Computed values

Formula; Space group; Theory; Result; experiment
Dy₂MgSi₂; No. 127; r2SCAN meta-GGA; "density 6.25 g cm⁻³; energy relative to the most stable decomposition products -52 meV atom⁻¹; N(E_F) 0.28 per eV per atom"; -
La₉Zn; No. 123; r2SCAN meta-GGA; "density 6.26 g cm⁻³; crystal binding energy relative to isolated atoms 3.74 eV/atom"; -
IrBO3; R-3c; r2SCAN meta-GGA; "density 9.05 g cm⁻³; energy relative to the most stable decomposition products 102 meV atom⁻¹; crystal binding energy relative to isolated atoms 5.96 eV/atom"; -
Hg3Te2I2; C2; r2SCAN+rVV10; "density 7.42 g cm⁻³; energy relative to the most stable decomposition products -50 meV atom⁻¹; crystal binding energy relative to isolated atoms 1.74 eV/atom"; Hg3Te2I2 (monoclinic, C2/c): density 7.508 g/cm³ (calculated from X-ray cell)
Zr₅HgBi₃; No. 193; r2SCAN meta-GGA; "density 10.32 g cm⁻³; energy relative to the most stable decomposition products -55 meV atom⁻¹; crystal binding energy relative to isolated atoms 4.45 eV/atom; N(E_F) 0.43 per eV per atom"; -
NaCu₂S₂; No. 99; r2SCAN meta-GGA; "density 3.73 g cm⁻³; N(E_F) 0.42 per eV per atom"; -
BiSbOS₂; No. 129; r2SCAN+rVV10; "density 6.57 g cm⁻³; energy relative to the most stable decomposition products 29 meV atom⁻¹; crystal binding energy relative to isolated atoms 3.60 eV/atom"; -
Hg₃(BF₄)F; No. 1; optB86b-vdW; density 6.47 g cm⁻³; -
AgAsS2; C2/c; r2SCAN+rVV10; "density 5.11 g cm⁻³; energy relative to the most stable decomposition products 30 meV atom⁻¹; crystal binding energy relative to isolated atoms 3.24 eV/atom"; AgAsS2 (smithite, C2/c): density 4.88 g/cm³ (directly measured on mineral)
YNiPb; No. 62; r2SCAN meta-GGA; "density 9.31 g cm⁻³; energy relative to the most stable decomposition products -4 meV atom⁻¹; crystal binding energy relative to isolated atoms 4.37 eV/atom; N(E_F) 0.49 per eV per atom"; -
Ba₂O(O₂); No. 99; r2SCAN meta-GGA; "density 5.54 g cm⁻³; energy relative to the most stable decomposition products 15 meV atom⁻¹; crystal binding energy relative to isolated atoms 4.86 eV/atom"; -
Heusler Fe₂MnSi; -; r2SCAN meta-GGA; "density 7.49 g cm⁻³; crystal binding energy relative to isolated atoms 4.49 eV/atom; N(E_F) 0.58 per eV per atom"; -
cubic LaTiO3; Pm-3m; r2SCAN meta-GGA; "density 6.37 g cm⁻³; N(E_F) 0.41 per eV per atom"; -
mercury(II) hydroxide fluoride; No. 160; r2SCAN+rVV10; "density 7.31 g cm⁻³; energy relative to the most stable decomposition products 67 meV atom⁻¹; crystal binding energy relative to isolated atoms 2.80 eV/atom"; -
beta-MgMoO4; C2/m; r2SCAN+rVV10; "density 3.86 g cm⁻³; energy relative to the most stable decomposition products 18 meV atom⁻¹; crystal binding energy relative to isolated atoms 5.71 eV/atom"; -
CaMg₃Zn₂As₄; No. 164; r2SCAN meta-GGA; "density 4.32 g cm⁻³; crystal binding energy relative to isolated atoms 2.96 eV/atom"; -
Na2Te4O11; Imm2; r2SCAN meta-GGA; "density 4.45 g cm⁻³; energy relative to the most stable decomposition products 78 meV atom⁻¹; crystal binding energy relative to isolated atoms 3.69 eV/atom"; -
Zr₂CdZnAl₄; No. 123; r2SCAN meta-GGA; "density 5.54 g cm⁻³; energy relative to the most stable decomposition products 40 meV atom⁻¹; crystal binding energy relative to isolated atoms 3.98 eV/atom; N(E_F) 0.24 per eV per atom"; -
Na3Al(PO4)2; R3; DFT (PBEsol); density 3.04 g cm⁻³; -
Cs₂ZnSb₄O₈; No. 81; r2SCAN meta-GGA; "density 3.62 g cm⁻³; crystal binding energy relative to isolated atoms 3.87 eV/atom"; -
RbSiF₅; No. 155; r2SCAN meta-GGA; density 2.96 g cm⁻³; -
LiTiIn₂; No. 123; r2SCAN meta-GGA; "density 6.36 g cm⁻³; energy relative to the most stable decomposition products 28 meV atom⁻¹; crystal binding energy relative to isolated atoms 3.05 eV/atom; N(E_F) 0.44 per eV per atom"; -
NaSr₂ReO₆; No. 14; r2SCAN meta-GGA; "density 5.92 g cm⁻³; crystal binding energy relative to isolated atoms 5.45 eV/atom"; -
β-cuprous mercuric iodide; -; r2SCAN+rVV10; "density 6.18 g cm⁻³; energy relative to the most stable decomposition products 5 meV atom⁻¹; crystal binding energy relative to isolated atoms 2.36 eV/atom"; density 6.116 g/cm³ (tetragonal (red))
Cs2PtC2; P-3m1; r2SCAN meta-GGA; "density 5.51 g cm⁻³; energy relative to the most stable decomposition products -52 meV atom⁻¹; crystal binding energy relative to isolated atoms 4.63 eV/atom"; -
CaZr₂I₄Cl₂; No. 164; r2SCAN+rVV10; "density 4.97 g cm⁻³; energy relative to the most stable decomposition products 52 meV atom⁻¹; crystal binding energy relative to isolated atoms 4.11 eV/atom"; -
Na₂Ag; No. 140; r2SCAN meta-GGA; "density 3.21 g cm⁻³; energy relative to the most stable decomposition products 29 meV atom⁻¹; N(E_F) 0.31 per eV per atom"; -
Ge2MoSe2F4; P-6m2; rev-vdW-DF2; "density 4.78 g cm⁻³; energy relative to the most stable decomposition products 203 meV atom⁻¹"; -
Ca₂IBrF₂; No. 99; vdW-DF3-opt2; "density 4.15 g cm⁻³; energy relative to the most stable decomposition products 5 meV atom⁻¹"; -
SrHgBiH; P3m1; r2SCAN meta-GGA; "density 8.19 g cm⁻³; energy relative to the most stable decomposition products 55 meV atom⁻¹; crystal binding energy relative to isolated atoms 2.19 eV/atom"; -
Sb₄TeSe₂; No. 160; r2SCAN+D4; "density 6.15 g cm⁻³; N(E_F) 0.01 per eV per atom"; -
cubic perovskite BaMoO3; Pm-3m; r2SCAN meta-GGA; "density 7.01 g cm⁻³; crystal binding energy relative to isolated atoms 5.88 eV/atom; N(E_F) 0.309 per eV per atom"; density 7.08 g/cm³ (cubic perovskite, theoretical density)